Computed values

| Crystal | Space group | System | Method | Result |
|---|---|---|---|---|
| VCo2 | Immm | at the lattice parameters of WCo2 | PET-OMat-S (machine-learned potential) | wavenumber of the lowest-lying optical phonon at the Brillouin zone centre (negative if imaginary) 133.5 1/cm |
| Zr2Au3Ag | P4mm | - | PBEsol | wavenumber of the lowest-lying optical phonon at the Brillouin zone centre (negative if imaginary) 55.44 1/cm |
| WC-type RuB | - | (11-20)-plane biaxial strain: +1.2% | PET-OMAD-S (machine-learned potential) | wavenumber of the lowest-lying optical phonon at the Brillouin zone centre (negative if imaginary) 538.6 1/cm |
| 1T-TaS2 | P-3m1 | +3.6% uniaxial strain along [11-20] | LDA | wavenumber of the lowest-lying optical phonon at the Brillouin zone centre (negative if imaginary) 225.2 1/cm |
| ordered Hg0.25Cd0.75S | R3m | - | r2SCAN | wavenumber of the lowest-lying optical phonon at the Brillouin zone centre (negative if imaginary) 23.45 1/cm |
| TaIrRhZn | I-4m2 | - | r2SCAN | wavenumber of the lowest-lying optical phonon at the Brillouin zone centre (negative if imaginary) 134.0 1/cm |
| Na2TaBiO6 | R3 | (10-10)-plane biaxial strain: +1.6% | PBEsol | wavenumber of the lowest-lying optical phonon at the Brillouin zone centre (negative if imaginary) 62.64 1/cm; mean high-frequency relative permittivity 6.211; orientationally averaged refractive index in the long-wavelength limit 2.492 |
| Gd3ScS | Pm-3m | - | HSE06 | wavenumber of the lowest-lying optical phonon at the Brillouin zone centre (negative if imaginary) 63.93 1/cm |
| ScIn2GaN4 | C2/m | +3% biaxial strain in the (010) plane, other dimensions held | PBEsol | wavenumber of the lowest-lying optical phonon at the Brillouin zone centre (negative if imaginary) -95.04 1/cm |
| RuPt | P4/mmm | +4.5% shear deformation between [100] and [001] | GAM | wavenumber of the lowest-lying optical phonon at the Brillouin zone centre (negative if imaginary) 157.8 1/cm |
| ZrBiSe | Immm | - | PBEsol | wavenumber of the lowest-lying optical phonon at the Brillouin zone centre (negative if imaginary) 38.82 1/cm |
| CsKSbH | P3m1 | - | r2SCAN | wavenumber of the lowest-lying optical phonon at the Brillouin zone centre (negative if imaginary) 35.91 1/cm |